Simulation summary

compound & space group & case & functional & remark & result & experimental value \\
\hline
O5 V2 & Cc & Er dopant on a vanadium site, site 4a at 0 0.13 0, in the growth that favours it most & r2SCAN with HSE06 band edges & - & formation energy in the +4 charge state with the Fermi level at the valence band maximum -1.65 eV; formation energy in the +3 charge state with the Fermi level at the valence band maximum -0.83 eV & - \\
YPtGeSi & Cmcm & - & DFT-r2SCAN & - & V$_{zz}$(Pt) -1.17 ×10²¹ V/m²; Pt quadrupolar asymmetry parameter η$_Q$ 0.35 & - \\
Ag2 Fe1 O4 & Fddd & - & DFT-HSE06 & - & computed band gap E$_g$ 0.4 eV & - \\
orthorhombic CaTiO$_3$ & - & - & GW (G₀W₀@r2SCAN) & - & computed band gap E$_g$ 4.0 eV & band gap 3.5 eV (approximate value) \\
PbSb2O6-type CaSb$_2$O$_6$ & P$\bar{3}$1m & interstitial H atom & DD-RSH-CAM & further charges may be stable & charge-state transition level (0/-1) under the CBM 0.29 eV & - \\
C$_{13}$H$_6$CrO$_5$ & P$\bar{1}$ & - & r2SCAN+rVV10 shifted to the HSE06 gap & - & optical absorption coefficient for vertical transitions at a wavelength of 589 nm 6.5 per μm & - \\
Ag2 Cd1 Se3 Si1 Te1 & Cm & - & r2SCAN+rVV10 & - & rms vibrational amplitude of Ag in the a direction at 298 K 0.212 Å; r.m.s. amplitude of vibration of silver parallel to the b axis at 298 K 0.256 Å; root mean square atomic displacement (Ag, ∥ c, 298 K) 0.215 Å; rms vibrational amplitude of Cd in the a direction at 298 K 0.153 Å; r.m.s. amplitude of vibration of cadmium parallel to the b axis at 298 K 0.160 Å; root mean square atomic displacement (Cd, ∥ c, 298 K) 0.174 Å & - \\
Ga1 In1 O7 Zn4 & P6$_3$/mmc & - & GW (G₀W₀@r2SCAN) & - & computed band gap E$_g$ 3.4 eV & Ga1 In1 O7 Zn4 (amorphous): optical gap 2.85 eV (298 K, nominal target composition, film Zn content differs, Tauc plot) \\